r²SCAN gives AlB2PAs2 [Imm2] a volume per atom of 15.8 Å^3/atom.